Sn(NMe2)4 adsorbed on bare Al(111), coverage 0.91 per nm², intact by r²SCAN+rVV10 (remark: partly dissociated, with a bond stretched by over 18%; at best metastable, as a reacted form is lower in r2SCAN+rVV10) → shortest bond from adsorbate Sn to surface Al 2.99 Å, shortest bond from adsorbate N to surface Al 1.94 Å, largest change in Sn-N bond length on adsorption 0.500 Å, largest change in C-N bond length on adsorption 0.016 Å
amorphous InGaZnO4 (cooled at 3 K/ps), O atom (of those within 4 Å) whose 1s level changes most at an O vacancy (charge +2) by r²SCAN with half a core hole (remark: such values missed their lab check; a learned potential made the glass; some sites aren't minima in HSE06; some sites include a lasting rearrangement of the glass) → shift of the onset of the O K-edge absorption (relative to the same atom without the defect, mean over the 4 sites where it's bonded to 2 In and 2 Ga) 0.28 eV, shift of the onset of the O K-edge absorption (relative to the same atom without the defect, mean over the 5 sites where it's bonded to 2 In, 1 Ga and 1 Zn) 0.27 eV, shift of the onset of the O K-edge absorption (relative to the same atom without the defect, mean over the 3 sites where it's bonded to 3 In) -0.68 eV, shift of the onset of the O K-edge absorption (relative to the same atom without the defect, mean over the 3 sites where it's bonded to 1 In, 2 Ga and 1 Zn) 0.38 eV, shift of the onset of the O K-edge absorption (relative to the same atom without the defect, mean over the 4 sites where it's bonded to 1 In, 1 Ga and 1 Zn) -0.45 eV, shift of the onset of the O K-edge absorption (relative to the same atom without the defect, mean over the 4 sites where it's bonded to 1 In, 1 Ga and 2 Zn) -0.20 eV
a-In–Ga–Zn–O with cation ratio In:Ga:Zn = 2:3:1, Ga atom (bonded to 4 O; to 5 O without the defect; 3.82 Å from the defect) at an O vacancy (charge 0; the missing O was bonded to 1 In, 1 Ga and 2 Zn; nearest metals Ga at 1.3 Å, Zn at 1.8 Å, Zn at 1.9 Å, In at 2.4 Å and In at 3.3 Å) by DFT-r2SCAN (remark: not checked against measurements; a learned potential made the glass; with the core hole its sign may differ) → initial-state Ga 1s binding-energy shift (relative to its element's mean in the defect-free film) -0.07 eV, initial-state Ga 1s binding-energy shift (relative to the same atom without the defect) -0.10 eV
Ruddlesden-Popper Sr5Ti4O13 with 2 Pb for Sr in 2 formula units, lowest arrangement found, stress-free, space group P-1, the ideal Ruddlesden-Popper cell's axes a ≤ b by r²SCAN+rVV10 (remark: not checked against measurements) → lattice constant a 3.888 Å, lattice constant b 3.914 Å, lattice constant c 36.072 Å, volume per formula unit 274.43 Å³, mean bond angle at the anions that join octahedra 172.8 degrees, largest deviation of a cell angle from 90° 1.3 degrees